{"compound": "reaction Ru(C2H5)Cp(CO)2* + O* → Ru(C2H4)Cp(CO)2* + OH* on Ru(10-15)", "method": "harmonic transition-state theory on rev-vdW-DF2", "remark": "this method missed its lab check on barriers", "base-10 logarithm of the per-site forward rate constant in s⁻¹ at 200 °C and unit coverages": -8.7, "base-10 logarithm of the per-site forward rate constant in s⁻¹ at 300 °C and unit coverages": -5.1, "base-10 logarithm of the per-site forward rate constant in s⁻¹ at 400 °C and unit coverages": -2.5, "log10(k_rev/s⁻¹) at 300 °C, per site at unit coverages": -16.0}
{"compound": "surface reaction SiHF2* → SiHF* + F* on the Si-terminated MnP-type RhSi(011) surface (axes b < a < c)", "method": "harmonic transition-state theory on RPBE//rev-vdW-DF2", "base-10 logarithm of the forward reaction rate constant in s⁻¹ at 200 °C": 9.5, "base-10 logarithm of the forward reaction rate constant in s⁻¹ at 300 °C": 10.1, "base-10 logarithm of the forward reaction rate constant in s⁻¹ at 400 °C": 10.5, "log10(k_rev/s⁻¹) at 300 °C, per site at unit coverages": 8.1}
{"compound": "reaction Al(CH3CH(CH2)CH3)(iPr-amd)* → Al(CH3CH(CH2)CH3)* + iPr-amd* on Al-terminated θ-CuAl2(001)", "system": "iPr-amd: N,N'-diisopropylacetamidinate", "method": "harmonic transition-state theory on r2SCAN+rVV10//rev-vdW-DF2", "remark": "the same calculation in rev-vdW-DF2 missed its lab check on barriers; the saddle has no imaginary mode on a rigid slab; DFT didn't follow the whole path", "base-10 logarithm of the forward reaction rate constant in s⁻¹ at 200 °C": 2.5, "base-10 logarithm of the forward reaction rate constant in s⁻¹ at 300 °C": 4.4, "base-10 logarithm of the forward reaction rate constant in s⁻¹ at 400 °C": 5.8, "log10(k_rev/s⁻¹) at 300 °C, per site at unit coverages": 2.7}
{"compound": "the reaction Mo(cyclo[CCHCHCHCHCH])* → Mo* + cyclo[CCHCHCHCHCH]* on Si-terminated Mo3Si(110)", "method": "harmonic transition-state theory on optB88-vdW//rev-vdW-DF2", "remark": "the same calculation in rev-vdW-DF2 missed its lab check on barriers; no saddle was found on the path", "base-10 logarithm of the forward reaction rate constant in s⁻¹ at 200 °C": -0.6, "base-10 logarithm of the forward reaction rate constant in s⁻¹ at 300 °C": 2.0, "base-10 logarithm of the forward reaction rate constant in s⁻¹ at 400 °C": 3.9, "log10(k_rev/s⁻¹) at 300 °C, per site at unit coverages": 13.1}
{"compound": "HN(CH3)2* → N(CH3)2* + H* on Si-terminated tetragonal MoSi2(112) with 14.5 preadsorbed Si atoms/nm²", "system": "slab cell with a surface area of 1.24 nm²", "method": "harmonic transition-state theory on rev-vdW-DF2", "remark": "this method missed its lab check on clean surfaces' barriers; the surface itself rearranges; the layer rearranges into a higher form than its reference, and a lower one may exist; the layer is metastable", "base-10 logarithm of the forward reaction rate constant in s⁻¹ at 200 °C": 6.7, "base-10 logarithm of the forward reaction rate constant in s⁻¹ at 300 °C": 7.8, "base-10 logarithm of the forward reaction rate constant in s⁻¹ at 400 °C": 8.6}
{"compound": "dissociation step *CHCCHCHC → *CCHCHC + *CH on the (111) facet of Ir", "method": "harmonic transition-state theory on rev-vdW-DF2", "remark": "this method missed its lab check on barriers; no saddle, as the path falls straight to the products", "base-10 logarithm of the forward reaction rate constant in s⁻¹ at 200 °C": 3.3, "base-10 logarithm of the forward reaction rate constant in s⁻¹ at 300 °C": 4.9, "base-10 logarithm of the forward reaction rate constant in s⁻¹ at 400 °C": 6.1, "log10(k_rev/s⁻¹) at 300 °C, per site at unit coverages": 0.8}
{"compound": "the reaction CH3CH2CH2* → CH3CHCH2* + H* on Al-terminated Al3Ti(110)", "method": "harmonic transition-state theory on r2SCAN+rVV10//rev-vdW-DF2", "remark": "the same calculation in rev-vdW-DF2 missed its lab check on barriers", "base-10 logarithm of the forward reaction rate constant in s⁻¹ at 200 °C": 2.2, "base-10 logarithm of the forward reaction rate constant in s⁻¹ at 300 °C": 4.1, "base-10 logarithm of the forward reaction rate constant in s⁻¹ at 400 °C": 5.4, "log10(k_rev/s⁻¹) at 300 °C, per site at unit coverages": 8.6}
{"compound": "bond scission of adsorbed CH3NHC that gives CH3NC* and H* on rhodium (111)", "method": "harmonic transition-state theory on RPBE//rev-vdW-DF2", "base-10 logarithm of the forward reaction rate constant in s⁻¹ at 200 °C": -0.9, "base-10 logarithm of the forward reaction rate constant in s⁻¹ at 300 °C": 1.5, "base-10 logarithm of the forward reaction rate constant in s⁻¹ at 400 °C": 3.2, "log10(k_rev/s⁻¹) at 300 °C, per site at unit coverages": 2.2}
{"compound": "bond scission of adsorbed CHCCH that gives CHCC* and H* on molybdenum (111)", "method": "harmonic transition-state theory on optB88-vdW//rev-vdW-DF2", "remark": "the same calculation in rev-vdW-DF2 missed its lab check on barriers", "base-10 logarithm of the forward reaction rate constant in s⁻¹ at 200 °C": 7.1, "base-10 logarithm of the forward reaction rate constant in s⁻¹ at 300 °C": 8.2, "base-10 logarithm of the forward reaction rate constant in s⁻¹ at 400 °C": 9.0, "log10(k_rev/s⁻¹) at 300 °C, per site at unit coverages": 4.6}
{"compound": "the reaction AlH3I* → AlH3* + I* on Cu(111)", "method": "harmonic transition-state theory on RPBE//rev-vdW-DF2", "remark": "a bond is so stretched that an adsorbate may be little more than its pieces", "base-10 logarithm of the forward reaction rate constant in s⁻¹ at 200 °C": 10.7, "base-10 logarithm of the forward reaction rate constant in s⁻¹ at 300 °C": 11.1, "base-10 logarithm of the forward reaction rate constant in s⁻¹ at 400 °C": 11.3}
{"compound": "reaction AlH3(N(CH3)3)* → AlH3* + N(CH3)3* on Al/Ni-terminated NiAl(110) precovered with 1.2 acac per nm²", "system": "1.64 nm² cell, acac: acetylacetonate", "method": "harmonic transition-state theory on r2SCAN+rVV10//rev-vdW-DF2", "remark": "the same calculation in rev-vdW-DF2 missed its lab check on clean surfaces' barriers; only an estimate, as no saddle converged; may be too fast, as any rise to the separated fragments isn't counted", "base-10 logarithm of the forward reaction rate constant in s⁻¹ at 200 °C": 5.7, "base-10 logarithm of the forward reaction rate constant in s⁻¹ at 300 °C": 7.1, "base-10 logarithm of the forward reaction rate constant in s⁻¹ at 400 °C": 8.1, "log10 of the reactive sticking probability at 300 °C, assuming no blocking by the layer": 0.0}
{"compound": "*SiH2Cl → *SiHCl + *H on NiSi2(111) (Si-terminated)", "method": "harmonic transition-state theory on RPBE//rev-vdW-DF2", "base-10 logarithm of the forward reaction rate constant in s⁻¹ at 200 °C": 4.5, "base-10 logarithm of the forward reaction rate constant in s⁻¹ at 300 °C": 5.8, "base-10 logarithm of the forward reaction rate constant in s⁻¹ at 400 °C": 6.8, "log10(k_rev/s⁻¹) at 300 °C, per site at unit coverages": 6.4}
{"compound": "the reaction SiF3I* → SiF3* + I* on Co/Si-terminated CoSi(100)", "method": "harmonic transition-state theory on RPBE//rev-vdW-DF2", "base-10 logarithm of the forward reaction rate constant in s⁻¹ at 200 °C": 8.9, "base-10 logarithm of the forward reaction rate constant in s⁻¹ at 300 °C": 9.5, "base-10 logarithm of the forward reaction rate constant in s⁻¹ at 400 °C": 9.9, "log10(k_rev/s⁻¹) at 300 °C, per site at unit coverages": -1.0, "log10 of the reactive sticking probability at 300 °C": -6.8}
{"compound": "the reaction cyclo[CH(SiI3)CHCHCHCH]* → cyclo[CH(SiI2)CHCHCHCH]* + I* on Si-terminated PtSi(011) (axes b < a < c)", "method": "harmonic transition-state theory on rev-vdW-DF2", "remark": "this method missed its lab check on barriers", "base-10 logarithm of the forward reaction rate constant in s⁻¹ at 200 °C": 7.0, "base-10 logarithm of the forward reaction rate constant in s⁻¹ at 300 °C": 8.1, "base-10 logarithm of the forward reaction rate constant in s⁻¹ at 400 °C": 8.8, "log10(k_rev/s⁻¹) at 300 °C, per site at unit coverages": -2.7, "log10 of the reactive sticking probability at 300 °C": 0.0}
{"compound": "surface reaction Al(C2H5)2(acac)(ads) → Al(C2H5)2(ads) + acac(ads) on Al/Co-terminated CoAl(110)", "system": "acac: acetylacetonate", "method": "harmonic transition-state theory on RPBE//rev-vdW-DF2", "remark": "the program warned about an electronic state; DFT didn't follow the whole path; the reactant is unbound in this method, so this means little", "base-10 logarithm of the forward reaction rate constant in s⁻¹ at 200 °C": 2.7, "base-10 logarithm of the forward reaction rate constant in s⁻¹ at 300 °C": 4.5, "base-10 logarithm of the forward reaction rate constant in s⁻¹ at 400 °C": 5.8}
{"compound": "hydrogen abstraction from N2H4* by acac*, yielding NH2NH* and Hacac*, on Ni(111)", "system": "Hacac: acetylacetone (enol), acac: acetylacetonate", "method": "harmonic transition-state theory on rev-vdW-DF2", "remark": "this method missed its lab check on barriers", "base-10 logarithm of the per-site forward rate constant in s⁻¹ at 200 °C and unit coverages": 8.5, "base-10 logarithm of the per-site forward rate constant in s⁻¹ at 300 °C and unit coverages": 9.2, "base-10 logarithm of the per-site forward rate constant in s⁻¹ at 400 °C and unit coverages": 9.6, "log10(k_rev/s⁻¹) at 300 °C, per site at unit coverages": 8.7}
{"compound": "Hf(NH)* → HfN* + H* on the Hf/N-terminated HfN(100) surface", "method": "harmonic transition-state theory on r2SCAN+rVV10//rev-vdW-DF2", "remark": "the same calculation in rev-vdW-DF2 missed its lab check on barriers; the program warned about an electronic state; the barrier may be too low, as DFT didn't follow the whole path", "base-10 logarithm of the forward reaction rate constant in s⁻¹ at 200 °C": 4.0, "base-10 logarithm of the forward reaction rate constant in s⁻¹ at 300 °C": 5.4, "base-10 logarithm of the forward reaction rate constant in s⁻¹ at 400 °C": 6.4, "log10(k_rev/s⁻¹) at 300 °C, per site at unit coverages": 3.5}
{"compound": "splitting of chemisorbed SiF2N(CH3)2 into adsorbed SiFN(CH3)2 and a fluorine adatom on Si-terminated WSi2(112) with the tetragonal structure", "method": "harmonic transition-state theory on optB88-vdW//rev-vdW-DF2", "remark": "the same calculation in rev-vdW-DF2 missed its lab check on barriers", "base-10 logarithm of the forward reaction rate constant in s⁻¹ at 200 °C": 5.5, "base-10 logarithm of the forward reaction rate constant in s⁻¹ at 300 °C": 6.8, "base-10 logarithm of the forward reaction rate constant in s⁻¹ at 400 °C": 7.7}
{"compound": "elementary step ScI3* + AlI2* → AlI3* + ScI2* on Al/Sc-terminated Al3Sc(111)", "method": "harmonic transition-state theory on r2SCAN+rVV10//rev-vdW-DF2", "remark": "the same calculation in rev-vdW-DF2 missed its lab check on barriers; the barrier may be too low, as DFT didn't follow the whole path; a lower minimum lies just before the saddle", "base-10 logarithm of the per-site forward rate constant in s⁻¹ at 200 °C and unit coverages": 5.3, "base-10 logarithm of the per-site forward rate constant in s⁻¹ at 300 °C and unit coverages": 6.8, "base-10 logarithm of the per-site forward rate constant in s⁻¹ at 400 °C and unit coverages": 7.8}
{"compound": "the reaction CH3OH* → CH3O* + H* on N/Ti-terminated TiN(100)", "method": "harmonic transition-state theory on RPBE//rev-vdW-DF2", "base-10 logarithm of the forward reaction rate constant in s⁻¹ at 200 °C": 9.0, "base-10 logarithm of the forward reaction rate constant in s⁻¹ at 300 °C": 9.6, "base-10 logarithm of the forward reaction rate constant in s⁻¹ at 400 °C": 10.0, "log10(k_rev/s⁻¹) at 300 °C, per site at unit coverages": 5.4, "log10 of the reactive sticking probability at 300 °C": -6.0}
{"compound": "the reaction SiH3F* → SiH3* + F* on Si/Ti-terminated C54-TiSi2(131) (axes a < b < c)", "method": "harmonic transition-state theory on RPBE//rev-vdW-DF2", "base-10 logarithm of the forward reaction rate constant in s⁻¹ at 200 °C": 9.6, "base-10 logarithm of the forward reaction rate constant in s⁻¹ at 300 °C": 10.1, "base-10 logarithm of the forward reaction rate constant in s⁻¹ at 400 °C": 10.5, "log10(k_rev/s⁻¹) at 300 °C, per site at unit coverages": 0.2, "log10 of the reactive sticking probability at 300 °C": -1.3}
{"compound": "the reaction CH2OH* → CHOH* + H* on Al/Rh-terminated RhAl(110)", "method": "harmonic transition-state theory on optB88-vdW//rev-vdW-DF2", "remark": "the same calculation in rev-vdW-DF2 missed its lab check on barriers", "base-10 logarithm of the forward reaction rate constant in s⁻¹ at 200 °C": 5.8, "base-10 logarithm of the forward reaction rate constant in s⁻¹ at 300 °C": 7.0, "base-10 logarithm of the forward reaction rate constant in s⁻¹ at 400 °C": 7.9, "log10(k_rev/s⁻¹) at 300 °C, per site at unit coverages": 7.7}
{"compound": "dissociation step Mo(NH2)(CO)3(ad) → Mo(NH2)(CO)2(ad) + CO(ad) on β-Mo2N(001) with mixed Mo/N termination", "method": "harmonic transition-state theory on rev-vdW-DF2", "remark": "this method missed its lab check on barriers", "base-10 logarithm of the forward reaction rate constant in s⁻¹ at 200 °C": 9.6, "base-10 logarithm of the forward reaction rate constant in s⁻¹ at 300 °C": 10.1, "base-10 logarithm of the forward reaction rate constant in s⁻¹ at 400 °C": 10.5}
{"compound": "*CH2CHCHC → *CHCHCHC + *H on RuAl(100) (Al-terminated)", "method": "harmonic transition-state theory on rev-vdW-DF2", "remark": "this method missed its lab check on barriers", "base-10 logarithm of the forward reaction rate constant in s⁻¹ at 200 °C": 2.0, "base-10 logarithm of the forward reaction rate constant in s⁻¹ at 300 °C": 4.0, "base-10 logarithm of the forward reaction rate constant in s⁻¹ at 400 °C": 5.4, "log10(k_rev/s⁻¹) at 300 °C, per site at unit coverages": 7.3}
{"compound": "H2* → 2 H* on Co(0001)", "method": "harmonic transition-state theory on RPBE//rev-vdW-DF2", "remark": "a stray imaginary mode, so a lower structure may lie near; it probably has a faster way to split; DFT didn't follow the whole path", "base-10 logarithm of the forward reaction rate constant in s⁻¹ at 200 °C": 12.8, "base-10 logarithm of the forward reaction rate constant in s⁻¹ at 300 °C": 13.1, "base-10 logarithm of the forward reaction rate constant in s⁻¹ at 400 °C": 13.1, "log10(k_rev/s⁻¹) at 300 °C, per site at unit coverages": 7.2, "log10 of the reactive sticking probability at 300 °C": -1.3}